Computed values

| compound | space group | theory | result |
|---|---|---|---|
| LiFeScS3 | No. 182 | r2SCAN | volume 17 Å³ per atom |
| kotoite-type Ni3(BO3)2 | - | r2SCAN | energy of formation -1.8 eV per atom |
| LuHf2TaO8 | Fmm2 | GW (G0W0@r²SCAN) | calculated band gap 6.3 eV |
| α-MgH2 | - | diffusion Monte Carlo on cohesion (with LDA's fixed nodes, against r²SCAN) | correction by diffusion Monte Carlo to the cohesive energy -0.04 eV per atom |
| CsCdI3 | No. 2 | HSE06 | calculated least direct gap 4.12 eV; density 3.60 g/cm³; energy above competing phases 14 meV/atom |
| RbCoCl3 | No. 221 | r²SCAN+rVV10 | net moment 0.0 μB per atom |
| kyawthuite (BiSbO4) | - | HSE06 | calculated least direct gap 4.41 eV |
| TlPdSb2O8 | No. 2 | r2SCAN | largest atomic moment 0.56 μB; magnetisation 0.00 T; lead of parallel spins over the best other order -10.1 meV per magnetic atom |
| Zr3Bi | No. 221 | r2SCAN | volume 23 Å³ per atom |
| K4TiS4 | No. 215 | PBE | volume 30 Å³ per atom |
| K3AsTe4 | Pnma | r²SCAN+rVV10 | net moment 0.0 μB per atom |
| Y2Zn2Ge2Te | R-3m | PBE | calculated band gap 0.0 eV |